Computed values

Within r2SCAN meta-GGA, the (001) surface of orthorhombic Mn$_2$NaN$_3$ (space group Cmc2$_1$, No. 36) (remark: on the N side of (001), O next to Na, H to N, at a higher saddle than the lowest, with the bond at 1.38 Å) is found to have a r2SCAN saddle-point energy for H$_2$O dissociation of 0.542 eV.